DFT results

According to PBE+D3(BJ), Ti$_3$SnSe$_8$ (space group P$\bar{3}$m1) has a near-Fermi-level density of states (DOS, window half-width ≈ 0.4 eV) of 0.341 states/eV per atom.

At the PBEsol level, the Cs$_2$Te(001) surface (space group Pnma) (d$_{slab}$ = 17.1 Å) shows an electron affinity of 1.4 eV. In experiments on Cs2Te (Pnma), the electron affinity is 0.2 eV (p-type).